r2SCAN+rVV10 gives tetragonal Cu2CoS2 (#119) a largest atomic moment of 2.12 μB, a magnetisation of 0.00 T and a lead of parallel spins over the best other order of -59 meV per magnetic atom. PBE gives orthorhombic CrPSe2S (#43) a largest atomic moment of 2.73 μB, a magnetisation of 0.31 T and a lead of parallel spins over the best other order of 27 meV per magnetic atom.